DFT results

ferroelectric Pca2_1 ZrO2(001) film sandwiched between Ti-terminated TiN(111) electrodes under short-circuit conditions, 8 cation planes thick, rock-salt TiN strained to fit the film, abrupt single-domain model, polarization counted from cubic fluorite, with 1/2 N added for each outermost cation at its top interface, polarized away from the top interface by LDA on r²SCAN+rVV10 geometries (remark: the same calculation in HSE06 missed its lab check; a band edge is near the Fermi level in r2SCAN+rVV10, so carriers may spill into the film; electrons in the film probably pin an interface's barrier) => electron barrier height for polarization directed away from the interface 0.78 eV, electron barrier Φe at the interface with positive bound polarization charge 0.25 eV, hole barrier Φh at the interface with negative bound polarization charge 3.04 eV, hole barrier height for polarization directed toward the interface 3.58 eV
short-circuited W(110)/Pca2_1-Hf0.5Zr0.5O2(001)/W(110) heterostructure, 8 cation monolayers, chemically ordered alloy, epitaxially strained bcc W, ideal abrupt monodomain, nonpolar reference cubic fluorite, Nb substituted for the electrode metal in the plane next to the film at the top interface, P pointing into the top interface by TASK on r²SCAN+rVV10 geometries (remark: the same calculation in HSE06 missed its lab check) => electron barrier height for polarization directed away from the interface 1.76 eV, electron barrier Φe at the interface with positive bound polarization charge 1.45 eV, hole barrier Φh at the interface with negative bound polarization charge 3.59 eV, hole barrier height for polarization directed toward the interface 3.91 eV
tetragonal (P4mm) PbTiO3(001) sandwiched between SrO-terminated SrRuO3(001) electrodes under short-circuit conditions, 17 cation planes thick, ending in TiO2, cubic perovskite SrRuO3 strained to fit the film, abrupt single-domain model, with Nb in place of all the outermost cations at its top interface, polarized away from the top interface, reached by spontaneous reversal from the opposite polarity by LDA on r²SCAN+rVV10 geometries (remark: the same calculation in HSE06 missed its lab check; sensitive to the k-mesh; carriers spilled into the film in r2SCAN+rVV10, so barriers and fields reflect a pinned band edge, not the interface; electrons in the film probably pin an interface's barrier) => electron barrier height for polarization directed away from the interface 0.23 eV, electron barrier Φe at the interface with positive bound polarization charge -0.32 eV, hole barrier Φh at the interface with negative bound polarization charge 1.37 eV, hole barrier height for polarization directed toward the interface 1.92 eV
short-circuited Ru(0001)/Pca2_1-Hf0.5Zr0.5O2(111)/Ru(0001) heterostructure, thickness 6 cation planes, ordered alloy, hcp Ru electrodes strained onto the film, abrupt single-domain, P with respect to cubic fluorite, top interface with its first electrode layer replaced by Al, P directed away from the top by PBEsol with a finer k-mesh on r²SCAN+rVV10 geometries (remark: the same calculation in HSE06 missed its lab check) => electron barrier height for polarization directed away from the interface 0.93 eV, electron barrier Φe at the interface with positive bound polarization charge 1.73 eV, hole barrier Φh at the interface with negative bound polarization charge 3.09 eV, hole barrier height for polarization directed toward the interface 2.29 eV
a shorted capacitor of wurtzite AlN (0001) between V(111) electrodes, 8 cation planes thick, bcc V strained to fit the film, abrupt single-domain model by spin-polarized r²SCAN+rVV10 on geometries relaxed without spin (remark: the same calculation in HSE06 missed its lab check; an electrode reconstructed) => electron barrier height for polarization directed away from the interface 2.65 eV, electron barrier Φe at the interface with positive bound polarization charge 2.37 eV, hole barrier Φh at the interface with negative bound polarization charge 2.27 eV, hole barrier height for polarization directed toward the interface 2.55 eV
a shorted capacitor of polar (Pca21) Hf0.5Zr0.5O2 (001) between Ti-ended TiN(111) electrodes, 8 cation planes thick, ordered alloy, rock-salt TiN strained to fit the film, single domain, polarization counted from cubic fluorite, with Sn in place of all the outermost cations at its top interface, polarized toward the top interface by PBEsol on r²SCAN+rVV10 geometries (remark: the same calculation in HSE06 missed its lab check; an interface reacted) => electron barrier height for polarization directed away from the interface 0.84 eV, electron barrier Φe at the interface with positive bound polarization charge 1.60 eV, hole barrier Φh at the interface with negative bound polarization charge 3.24 eV, hole barrier height for polarization directed toward the interface 2.48 eV
ferroelectric orthorhombic (Pca2_1) ZrO2(001) sandwiched between CoAl(110) electrodes under short-circuit conditions, single-domain slab with 8 cation planes, CoAl in the CsCl structure strained to fit it, atomically abrupt interfaces, polarization measured from the cubic fluorite structure by PBEsol with a finer k-mesh on r²SCAN+rVV10 geometries (remark: the same calculation in HSE06 missed its lab check; the electrode is strained by up to 6.5%; sensitive to spin) => electron barrier height for polarization directed away from the interface 0.90 eV, electron barrier Φe at the interface with positive bound polarization charge 1.96 eV, hole barrier height for polarization directed toward the interface 1.90 eV
short-circuited Ru(0001)/Pca2_1-HfO2(111)/Ru(0001) heterostructure, 8 cation monolayers, misfit taken up by straining the hcp Ru, atomically abrupt interfaces, no domain walls, polarization referred to the cubic fluorite structure by HSE06 band edges on the r²SCAN+rVV10 line-up (remark: this method missed its lab check) => electron barrier height for polarization directed away from the interface 2.53 eV, electron barrier Φe at the interface with positive bound polarization charge 2.76 eV, hole barrier Φh at the interface with negative bound polarization charge 3.59 eV, hole barrier height for polarization directed toward the interface 3.35 eV
a shorted capacitor of wurtzite Al0.75Y0.25N (0001) between N-ended ZrN(111) electrodes, 8 cation planes thick, ordered alloy with zigzag chains of the rarer cation, rock-salt ZrN strained to fit the film, single domain by r²SCAN+rVV10 (remark: the same calculation in HSE06 missed its lab check; an electrode reconstructed; an interface reacted) => electron barrier height for polarization directed away from the interface 2.77 eV, electron barrier Φe at the interface with positive bound polarization charge 1.92 eV, hole barrier Φh at the interface with negative bound polarization charge 0.56 eV, hole barrier height for polarization directed toward the interface 1.40 eV
metal-ferroelectric-metal stack of (001)-oriented Pca2_1 Hf0.5Zr0.5O2 and Co-terminated CoSi2(001) at zero bias, single-domain ordered alloy with 8 cation layers, abrupt contacts to fluorite-type CoSi2 strained to the film's lattice, zero of polarization at cubic fluorite by PBEsol on r²SCAN+rVV10 geometries (remark: the same calculation in HSE06 missed its lab check; the electrode is strained by up to 5.1%) => electron barrier height for polarization directed away from the interface 1.23 eV, electron barrier Φe at the interface with positive bound polarization charge 2.70 eV, hole barrier height for polarization directed toward the interface 1.37 eV
HfN/Ga0.67Sc0.33N/HfN stack in short circuit ((0001)-oriented wurtzite film, N-terminated (111) electrodes), film thickness 8 cation planes, less abundant cation ordered in zigzag chains, rock-salt-structured HfN strained in-plane to match the film, atomically sharp interfaces, single-domain state by PBEsol on r²SCAN+rVV10 geometries (remark: the same calculation in HSE06 missed its lab check; an electrode reconstructed) => electron barrier height for polarization directed away from the interface 2.52 eV, electron barrier Φe at the interface with positive bound polarization charge 1.10 eV, hole barrier Φh at the interface with negative bound polarization charge 0.45 eV, hole barrier height for polarization directed toward the interface 1.86 eV
a shorted capacitor of polar (Pca21) Hf0.5Zr0.5O2 (001) between RuAl(110) electrodes, 8 cation planes thick, ordered alloy, CsCl-type RuAl strained to fit the film, abrupt single-domain model, polarization counted from cubic fluorite, with 1/2 O removed and 1/2 N added for each outermost cation at its top interface, polarized away from the top interface by LDA on r²SCAN+rVV10 geometries (remark: the same calculation in HSE06 missed its lab check) => electron barrier height for polarization directed away from the interface 1.33 eV, electron barrier Φe at the interface with positive bound polarization charge 1.35 eV, hole barrier Φh at the interface with negative bound polarization charge 2.66 eV, hole barrier height for polarization directed toward the interface 2.64 eV
TaN/Al0.86Sc0.14N/TaN stack in short circuit ((0001)-oriented wurtzite film, Ta-terminated (111) electrodes), film thickness 8 cation planes, less abundant cation ordered in zigzag chains, rock-salt-structured TaN strained in-plane to match the film, atomically sharp interfaces, single-domain state by LDA on r²SCAN+rVV10 geometries (remark: the same calculation in HSE06 missed its lab check; an electrode reconstructed) => electron barrier height for polarization directed away from the interface 1.46 eV, electron barrier Φe at the interface with positive bound polarization charge 1.63 eV, hole barrier Φh at the interface with negative bound polarization charge 1.85 eV, hole barrier height for polarization directed toward the interface 1.69 eV
short-circuited Pt(111)/Hf0.5Zr0.5O2(111)/Pt(111) capacitor with the film in the ferroelectric Pca2_1 phase, 6 cation planes thick, ordered alloy, fcc Pt strained to fit the film, abrupt single-domain model, polarization counted from cubic fluorite, with Al in place of all the outermost cations and 1/2 O removed for each outermost cation at its top interface, polarized toward the top interface by PBEsol on r²SCAN+rVV10 geometries (remark: the same calculation in HSE06 missed its lab check; an electrode reconstructed) => electron barrier height for polarization directed away from the interface 2.13 eV, electron barrier Φe at the interface with positive bound polarization charge 2.56 eV, hole barrier Φh at the interface with negative bound polarization charge 1.90 eV, hole barrier height for polarization directed toward the interface 1.48 eV
ferroelectric Pca2_1 Hf0.5Zr0.5O2(001) film sandwiched between O-terminated IrO2(100) electrodes under short-circuit conditions, 8 cation planes thick, ordered alloy, rutile IrO2 strained to fit the film, abrupt single-domain model, polarization counted from cubic fluorite, with 1/2 O removed for each outermost cation at its top interface, polarized away from the top interface by RPBE on r²SCAN+rVV10 geometries (remark: the same calculation in HSE06 missed its lab check) => electron barrier height for polarization directed away from the interface 2.11 eV, electron barrier Φe at the interface with positive bound polarization charge 1.20 eV, hole barrier Φh at the interface with negative bound polarization charge 2.03 eV, hole barrier height for polarization directed toward the interface 2.93 eV
short-circuited Mo(110)/Pca2_1-Hf0.5Zr0.5O2(001)/Mo(110) heterostructure, 8 cation planes thick, ordered alloy, bcc Mo strained to fit the film, abrupt single-domain model, polarization counted from cubic fluorite, with Sr in place of all the outermost cations and 1 O removed for each outermost cation at its top interface, polarized toward the top interface by PBEsol on r²SCAN+rVV10 geometries (remark: the same calculation in HSE06 missed its lab check; the film became distorted at an interface) => electron barrier height for polarization directed away from the interface 1.66 eV, electron barrier Φe at the interface with positive bound polarization charge 2.32 eV, hole barrier Φh at the interface with negative bound polarization charge 2.41 eV, hole barrier height for polarization directed toward the interface 1.75 eV